Simulation summary

Task: estimate the HSE06 result for Cd2MgS2Te in I-4m2.
Answer: calculated band gap Eg 1.80 eV

Q: What does PBEsol give for Sc6O in P-31m (uniaxial strain ε = -4.5% along [0001])?
A: The lowest optical phonon frequency at Γ (imaginary shown as negative) is 164.2 1/cm.

Q: What does LDA give for LiCuSc2Te4 in I-42m?
A: The C13 is 35.90 GPa, the C33 is 49.41 GPa, the C44 is 6.52 GPa, the Poisson's ratio νH in the Hill approximation is 0.426, the longitudinal sound velocity vl (polycrystalline) is 3.192 km s⁻¹ and the shear sound speed (polycrystalline) is 1.147 km s⁻¹.

Q: What does PBEsol give for AgAlTe2 in P4_2/m?
A: The C13 is 2.68 GPa, the C33 is 25.86 GPa, the C44 is 0.48 GPa and the Poisson's ratio νH in the Hill approximation is 0.353.

Q: What does r2SCAN give for CuAlSSe in I2_12_12_1 (remark: without LO-TO splitting)?
A: The highest optical phonon frequency at Γ is 418 1/cm.

Q: What does LDA give for CaIn2Te4 in I4/m?
A: The lowest optical phonon frequency at Γ (imaginary shown as negative) is -49.94 1/cm.

Q: What does PBEsol give for La2LuAlO6 in R-3 (remark: doubtful)?
A: The hole effective mass (harmonic mean over directions) is 1.439 m_0.

Q: What does r2SCAN+D3(BJ) give for MoAu5 in P2/m?
A: The magnetization M is 0.51 Bohr magnetons per atom.

Task: estimate the r2SCAN+rVV10 result for HgZnSeTe in R3m.
Answer: heat of formation -0.39 eV per atom

Q: What does HSE12s give for ordered Ba0.5Sr0.5FeO3 in Fm-3m?
A: The average volume per atom is 11.8 A^3/atom.

Q: What does PBEsol+SOC give for ZrRhBi in F-43m?
A: The lowest optical phonon frequency at Γ (imaginary shown as negative) is 159.4 1/cm.

Q: What does HSE06 give for BiTaO4 in I4_1/a?
A: The lowest optical phonon frequency at Γ (imaginary shown as negative) is 51.46 1/cm.